formula & space group & case & theory & calculated smallest valence-to-conduction band gap at the same k-point [eV] \\
\hline
tetragonal ordered Sc$_{0.75}$In$_{0.25}$N & No. 123 & (110) surface plane, 4.6 Å film & HSE06+D3(BJ)-ATM & 1.879 \\